DFT results

| compound | symmetry | method | result |
|---|---|---|---|
| Mn₃SnO₆ | Pc | HSE | magnitude of the largest Mn magnetic moment within atomic spheres 4.17 μB |
| K2SBr6 | Fm-3m | r2SCAN+SOC | spin-orbit split-off energy 0.28 eV; SOC-induced valence-band spin splitting 0.00 meV; linear-in-k valence-band spin-splitting parameter 0.00 eV Å; conduction-electron spin splitting 0.00 meV; SOC-induced spin-splitting parameter α (conduction band) 0.00 eV Å |
| La₂Pd₄AgAs₃ | P-4m2 | r²SCAN | Fermi-level DOS projected onto La 5d orbitals (per eV per La atom) 0.42; Fermi-level DOS projected onto La 4f orbitals (per eV per La atom) 0.091; Fermi-level DOS projected onto Pd 4d orbitals (per eV per Pd atom) 0.28; Fermi-level DOS projected onto Ag 4d orbitals (per eV per Ag atom) 0.045; Fermi-level DOS projected onto As 4s orbitals (per eV per As atom) 0.032; Fermi-level DOS projected onto As 4p orbitals (per eV per As atom) 0.38 |
| HfCoIrGa | F-43m | r²SCAN | ΔH_f -0.70 eV per atom |
| GdLuS₃ | Cmcm | r²SCAN | bulk modulus B_0 83 GPa |
| In(NO3)3 | Cc | r²SCAN | distance to the convex hull 0.0 meV/atom; cohesive energy of the solid 3.79 eV per atom; ρ 2.55 g cm⁻³ |
| Pu₄Cl₅F₄ | I4/m | r²SCAN | magnetization M 1.77 Bohr magnetons per atom |
| Y5Si3 | I4/mcm | r²SCAN | bulk modulus B 66.7 GPa |
| Gd₃ReO₈ | P2₁/c | r²SCAN | E(VB) − E(VB−1) in the spin channel of the valence-band maximum 0.00 eV |
| Ni₅Ga₂Al | Cmmm | r²SCAN | ε_2^inter(0.5 eV) 66; ε_2^inter(0.75 eV) 56; ε_2^inter(1 eV) 43; ε_2^inter(1.25 eV) 41; ε_2^inter(1.5 eV) 32; ε_2^inter(2 eV) 16 |
| RbAcMo₂O₇ | P4/mmm | HSE | magnitude of the largest Mo magnetic moment within atomic spheres 0.39 μB |
| TiTaMoCo | F-43m | r²SCAN | Ti 3d electron count per atom (filled states) 2.8; E_F-referenced center of mass of the occupied Ti 3d partial DOS -2.01 eV; Ta 5d electron count per atom (filled states) 4.0; E_F-referenced center of mass of the occupied Ta 5d partial DOS -2.55 eV; Mo 4d electron count per atom (filled states) 5.6; E_F-referenced center of mass of the occupied Mo 4d partial DOS -2.12 eV |
| TlCoIrCl6 | C2 | r2SCAN+U+rVV10 | ΔH_f -0.89 eV per atom |
| PdIn₂ | Fddd | r²SCAN | Pd 4d electron count per atom (filled states) 9.3; E_F-referenced center of mass of the occupied Pd 4d partial DOS -3.48 eV; In 5s electron count per atom (filled states) 1.2; E_F-referenced center of mass of the occupied In 5s partial DOS -5.31 eV; In 5p electron count per atom (filled states) 1.9; E_F-referenced center of mass of the occupied In 5p partial DOS -3.57 eV |
| TaAlSi | Fdd2 | r²SCAN | absolute value of the nuclear quadrupole coupling constant of aluminum 8.89 MHz; highest Al NQR frequency 2.67 MHz; EFG tensor eigenvalue V_zz for Si -3.43 ×10²¹ V/m²; electric field gradient asymmetry η at the silicon nucleus 0.14 |
| Fr₂VOF₄·H₂O | C2/c | r2SCAN+U | V 3d electron count per atom (filled states) 2.9; V 3d-band center vs. VBM (occupied states) -3.35 eV; O 2p electron count per atom (filled states) 4.9; O 2p-band center vs. VBM (occupied states) -4.07 eV; H 1s electron count per atom (filled states) 0.3; H 1s-band center vs. VBM (occupied states) -8.64 eV |
| HfTi₂Mo | P4/mmm | r²SCAN | DOS at E_F with SOC 1.56 per eV per atom |
| PrDyYb2S6 | P21/m | r2SCAN+rVV10 | plasma frequency 0.67 eV; rms electron group velocity at E_F 0.84 ×10⁵ m/s; product of resistivity and mean free path 125 ×10⁻¹⁶ Ω m²; lowest Drude plasma frequency 0.49 eV; maximum plasma energy ħω_p 0.79 eV; ρ_0λ along the best axis 75.0 ×10⁻¹⁶ Ω m² |
| Y₆Rh₂Al | Immm | r²SCAN | closest Rh–Rh contact distance 2.67 Å; shortest Y–Rh bond length 2.72 Å; shortest Y–Al bond length 3.08 Å |
| CaAgPaS₄ | Imma | r2SCAN+rVV10 | shortest Ag–S bond length 2.54 Å; shortest Pa–S bond length 2.58 Å; shortest Ca–S bond length 2.78 Å |
| Sr2LaIn2Sb4 | C2/m | r2SCAN+rVV10 | maximum ρλ over the transport axes 81.6 ×10⁻¹⁶ Ω m² |
| MgHfZr₂ | P4/mmm | r²SCAN | ΔH_f 0.00 eV per atom |
| Ca₂Mg₁₇ | R-3m | r²SCAN | unscreened Drude plasma frequency ħω_p 4.34 eV; smallest principal Drude plasma energy ħω_p 4.23 eV; lowest plasmon energy ħω_pl 10.40 eV; Q_LSP (−ε′/ε″) at 633 nm 1.7; solar absorptivity of the opaque material 18 %; luminous transmittance T_lum for a 10 nm thin film 25 % |
| Ba₂Au₆Sn₃ | P-62m | r²SCAN | Fermi-level DOS projected onto Ba 5d orbitals (per eV per Ba atom) 0.41; Fermi-level DOS projected onto Au 5d orbitals (per eV per Au atom) 0.083; Fermi-level DOS projected onto Sn 5s orbitals (per eV per Sn atom) 0.052; Fermi-level DOS projected onto Sn 5p orbitals (per eV per Sn atom) 0.66 |
| NbCoRhZn | F-43m | r²SCAN | max. atomic-sphere spin moment m_s 1.54 μB |
| Sr₄GaON₃ | Pbca | r2SCAN+SOC | SOC-induced valence-band spin splitting 0.00 meV; linear-in-k valence-band spin-splitting parameter 0.00 eV Å; conduction-electron spin splitting 0.00 meV; SOC-induced spin-splitting parameter α (conduction band) 0.00 eV Å |
| RbCo(SO4)2 | P-1 | HSE | calculated smallest direct gap 2.73 eV |
| CuGaSnS₄ | I-4 | r²SCAN | bulk modulus B_0 45 GPa |
| Sc₄Pt₂Au | R-3m | r²SCAN | Sc 3d electron count per atom (filled states) 1.8; E_F-referenced center of mass of the occupied Sc 3d partial DOS -2.43 eV; Pt 5d electron count per atom (filled states) 9.0; E_F-referenced center of mass of the occupied Pt 5d partial DOS -3.97 eV; Au 5d electron count per atom (filled states) 9.5; E_F-referenced center of mass of the occupied Au 5d partial DOS -5.49 eV |
| Ca₂Pt₃Au₄ | Fmmm | r²SCAN | EFG tensor eigenvalue V_zz for Ca 1.02 ×10²¹ V/m²; electric field gradient asymmetry η at the calcium nucleus 0.46; absolute value of the nuclear quadrupole coupling constant of calcium 1.01 MHz; highest Ca NQR frequency 0.212 MHz |
| Cs₂YGaI₆ | Fm-3m | r2SCAN+rVV10 | energy separation ΔE to the next valence band 0.93 eV |
| EuBN₂ | R-3c | r²SCAN | R(450 nm) 9 %; R(550 nm) 14 %; R(633 nm) 13 %; R(650 nm) 15 % |